Calculated properties

* PtRhIn2 (space group P4/mmm): r2SCAN+rVV10+SOC V/N 16.8 Å³ per atom